Computed values

non-crystalline Hf2Si2O5N2, one triplet O2 molecule, at one cell's bottleneck, in a ring of 2 Hf, 4 Si, 2 N and 4 O atoms, centred 1.84 Å from the nearest atom of the undisturbed glass, closest contact O to O 2.32 Å
functional: rev-vdW-DF2 on r2SCAN+rVV10 geometries
remark: not checked against measurements; a learned potential made the glass; the search can miss sites where the gas takes an electron or reacts; for the intact gas, which may also react with the glass; the gas is partly an ion, which semilocal DFT favours; some of the gas's spin passes to the glass
bottleneck energy of the easiest diffusion path through the glass, relative to the most stable site: 2.32 eV

a-SiOₓ (x = 1.75, Si40O70 model), one He atom
functional: r2SCAN on r2SCAN+rVV10 geometries
remark: not checked against measurements; the glass is a bond-switching model; in some cells a structure isn't fully relaxed
activation energy for diffusion, from the most stable site to the top of the easiest path through the glass (median of 5 cells): 0.27 eV

non-crystalline Y2O3, one N2 molecule
functional: rev-vdW-DF2 on r2SCAN+rVV10 geometries
remark: not checked against measurements; a learned potential made the glass; in some cells the gas is partly an ion, which semilocal DFT favours, or a lower path may be missing, or counted from a lower form of the glass, or one of the path's saddles is unconfirmed, so the barrier may be too low
activation energy for diffusion, from the most stable site to the top of the easiest path through the glass (median of 5 cells): 2.37 eV